Compound & Symmetry & Method & Mean layer spacing [angstrom] \\
\hline
ZrHf2Se6 & #12 & PBE+D3(BJ) & 6.064 \\
WSTe & Cm & PBE+D3(BJ) & 6.735 \\
HfZrSe6 & Pm & PBE+D3(BJ) & 9.252 \\
W2Mo2Se7Te & Pm & PBE+D3(BJ) & 6.436 \\
W4SSe7 & #8 & r2SCAN+D3(BJ) & 6.511 \\
HfVS4 & C2/m & PBE+D3(BJ) & 5.641 \\
TaZrHf2Se8 & #12 & PBE+D3(BJ) & 6.075 \\
Hf2Se3S & Cm & PBE+D3(BJ) & 6.010 \\